Computed values

Calculations on tetragonal hafnium oxide (-2.4% biaxial strain in the (001) plane) with LDA yield an E_strained − E_unstrained of 25.28 meV atom⁻¹ and an average in-plane normal stress (+ tensile, − compressive) of -16.61 GPa.
With PET-MAD-S 1.6 (machine-learned potential), we obtain for InAlP2 (P3m1) (+2% biaxial strain in the (11-20) plane, other dimensions held) an E_strained − E_unstrained of 9.744 meV atom⁻¹ and an average in-plane normal stress (+ tensile, − compressive) of 3.236 GPa.
Calculations on S1 Se3 W2 (P2/m, No. 10) (+1% biaxial strain in the (001) plane) with GFN1-xTB (tight binding) yield an E_strained − E_unstrained of 2.355 meV atom⁻¹ and an average in-plane normal stress (+ tensile, − compressive) of 2.024 GPa.
With MACE-MPA-0 (machine-learned potential), we obtain for HfZr5Au2Ag (Fmm2) (+1.5% biaxial strain in the (001) plane) an E_strained − E_unstrained of 1.944 meV atom⁻¹ and an average in-plane normal stress (+ tensile, − compressive) of 0.961 GPa.
With PBEsol, we obtain for YAgTe2 (P-421m) (-2% uniaxial strain along [110]) an E_strained − E_unstrained of 2.267 meV atom⁻¹ and an applied uniaxial stress (σ > 0 for tension) of -1.276 GPa.
With MACE-MPA-0 (machine-learned potential), we obtain for TiTaCo8Cu2 (R3m) (-3% uniaxial strain along [0001]) an E_strained − E_unstrained of 8.536 meV atom⁻¹ and an applied uniaxial stress (σ > 0 for tension) of -7.574 GPa.
Calculations on Ge7 Sn5 (C2, No. 5) (+3% biaxial strain in the (010) plane) with r²SCAN yield an E_strained − E_unstrained of 11.12 meV atom⁻¹ and an average in-plane normal stress (+ tensile, − compressive) of 2.383 GPa.
Calculations on ZnO (zinc oxide) (+5.4% shear strain between [1-100] and [0001]) with Tersoff (force field) yield an E_strained − E_unstrained of 4.181 meV atom⁻¹ and a shear stress component of 1.843 GPa.